| compound | symmetry | system | theory | remark | result |
|---|---|---|---|---|---|
| wurtzite GaN | P63mc | nitrogen vacancy, net spin 0 μB at charge +1 and 1 μB at charge 0 | HISS + one-dimensional multiphonon theory with HSE06 coupling | from an extrapolated curve; other routes probably dominate; such values missed their lab check badly, and real capture can be far faster | electron capture cross section by direct multiphonon emission at room temperature for the defect in charge state +1 8.3e-16 cm² |
| gas-phase reaction SnMe3(iPr) → SnHMe3 + propene | - | - | ωB97M(2)//PBE0-D3(BJ) | not checked against measurements | enthalpy of activation at 298 K (one step) 335.6 kJ mol⁻¹ |
| oxygen interstitial in low-density a-InGaZnO4 with a density of 5.24 g cm⁻³ | - | at a site where it rests at charge 0 as a peroxide ion, with O bonded to Ga at 1.87 Å, Zn at 2.11 Å, and O bonded to Ga at 1.91 Å, In at 2.54 Å, Fermi level at the conduction band minimum, against ½O2 | r²SCAN | a learned potential made the glass; not checked against measurements, and a related check on crystals missed; one site in one model | formation energy at charge 0 0.89 eV; formation energy at charge -2 -0.80 eV |
| α-cristobalite SiO2(101) with 4.9 Q³ silanols/nm² | - | C atom (in C7H20HfN3; bonded to 2 H, N and C; one of 2 alike) of the adsorbed product of the step O-Hf(NEtMe)3* + MeNH2 → O-Hf(NHMe)(NEtMe)2* + HNEtMe (earlier: Hf(NEtMe)4 binds at O-H and loses NEtMe as HNEtMe), coverage 0.61 per nm² | r²SCAN+rVV10 | the product may have lower forms | d(C–H) 1.10 Å; d(C–N) 1.46 Å; bond length d(C-C) 1.52 Å; Δz above the uppermost heavy atom of the adsorbate-free surface 2.1 Å |
| Ni3Ti-type HfPt3 | - | r2SCAN structure | LAK | - | ballistic-limit conductance per cross-sectional area, current crossing the (0001) plane 0.137 ×10¹⁵ S/m²; ballistic-limit conductance per cross-sectional area, current crossing the (10-10) plane 0.0888 ×10¹⁵ S/m²; ballistic-limit conductance per cross-sectional area, current crossing the (11-20) plane 0.0893 ×10¹⁵ S/m²; ballistic-limit conductance per cross-sectional area, current crossing the (10-11) plane 0.103 ×10¹⁵ S/m² |
| aqueous ligand substitution [Sb(OH)3] + C2H2O4 → [Sb(C2O4)(OH)(H2O)] + H2O | - | ligand, in any protonation state: oxalate | PBE0-D3(BJ)/SMD//B3LYP-D4 with no outer waters | not checked against measurements, and ωB97M-V/SMD's mean absolute error on binding constants is 8.1 log units | decimal logarithm of the equilibrium constant K at 25 °C 5.3 |
| H2S adsorbed on fluorinated rutile SnO2(110), with 4.7 terminal F and 4.7 bridging F per nm² | - | coverage 0.78 per nm², intact | r²SCAN+rVV10 | - | shortest S-H···F hydrogen bond length, from adsorbate H to acceptor F 2.15 Å; largest adsorption-induced change in S-H bond length 0.006 Å |
| β-Si3N4 | - | boron-vacancy pair (B_Si–V_N), charge 0, on the N site with 3 Si at 1.73 Å | r²SCAN | the vacancy's electrons may be shared out unevenly | average Bader charge of 2 N atoms 3.7 Å from the defect center -2.31 e; Bader partial charge q on one nitrogen atom lying 3.8 Å from the defect center -2.32 e; Bader partial charge q on one nitrogen atom lying 3.9 Å from the defect center -2.31 e |
| amorphous In-Ga-Zn oxide (In:Ga:Zn = 2:3:1) | - | O atom (of a hydroxyl; neighbours Ga at 1.85 Å (which has 4 O), In at 2.21 Å (6 O); H at 1.000 Å; 1.0 Å from the defect) at interstitial H (charge +1; as a hydroxyl; nearest metals Ga at 2.4 Å, In at 2.6 Å, In at 2.9 Å, Zn at 3.0 Å and Ga at 3.1 Å) | HSE06 on r²SCAN geometries | such values missed their lab check; a learned potential made the glass; includes a lasting rearrangement of the glass | oxygen-17 quadrupolar coupling C_Q 6.64 MHz; quadrupolar asymmetry 0.40 |
| CF4* on hexagonal La2O3(0001) hydroxylated to 10.0 OH per nm² | - | coverage 0.83 per nm², intact | HSE06-D3//r²SCAN+rVV10 | not checked against measurements; one of several forms of this termination; the surface is metastable, as it has a lower form | binding energy to the surface (negative if bound) -0.21 eV |
| adsorbate-free Mo(110) | - | C atom (in C2H5; bonded to 2 H and C, and to 3 Mo of the surface) of reacted GaEt3 (split into C4H10Ga (on Mo) and C2H5 (on Mo)), coverage 0.89 per nm² | RPBE ΔSCF on r²SCAN+rVV10 geometries | its lab check passed, but had no case like this; other products may be lower | carbon 1s electron binding energy below the Fermi level after calibration against a single experimental peak 284.64 eV |
| low-k organosilicate glass (SiCOH) with a 1:3 CH3:Si ratio (Si30C10O55H30 supercell) | - | one CO2 molecule, at one cell's lowest site, centred 2.47 Å from the nearest atom of the undisturbed glass, closest contact C to H 2.62 Å | r²SCAN on r²SCAN+rVV10 geometries | not checked against measurements; the glass is a bond-switching model | incorporation energy E_inc (free-gas reference, negative means bound) -0.14 eV |